Formula, Symmetry, System, observed, Functional, Result
tetragonal Ti₂SnN₃Br, P4/mmm, -, -, DFT (PBE), D(E) averaged from about 0.2 eV below to about 0.2 eV above E_F 0.455 states/eV per atom
orthorhombic Ta₂O₅ (010), Pmmn, 13.1 Å thick film, Ta2O5 (phase not stated): electron affinity = 3.3 eV, DFT (PBEsol), E_vac − E_CBM 4.86 eV
Ga4As3P, P-43m, "Sb substituting for P, 1 in 4", -, DFT (PBEsol), a-axis length 5.645 Å; mean distance between the dopant and its 4 nearest neighbours 2.598 Å; volume change per atom 2.208 %
orthorhombic ZnGeN₂ (100), -, 8.2 Å thick film, -, DFT (PBEsol), ionization energy 5.58 eV
FeB-type TiSi (100), Pnma, 9.8 Å thick film, -, DFT (PBE), D(E) averaged from about 0.2 eV below to about 0.2 eV above E_F 0.590 states/eV per atom
monoclinic Ag₃Cu₃Sn₂, Pm, "neutral Sn antisite on the Ag site (Sn_Ag) (site 1 of 3), supercell of 32 atoms", -, DFT (r2SCAN), mean outward NN displacement Δr around the defect 0.059 Å; maximum host-atom displacement Δr_max 0.140 Å
YScInN₃, -, "thin film exposing the (010) face, roughly 7 angstroms thick, using the ordered phase's crystallographic axes, outermost yttrium atoms replaced by aluminum", -, DFT (PBE), E_vac − E_CBM 3.91 eV
monoclinic ordered AgAsS₁.₅Te₁.₅, Cm, -, -, PET-OMat-S (machine-learned potential), average volume per atom 27.5 Å^3/atom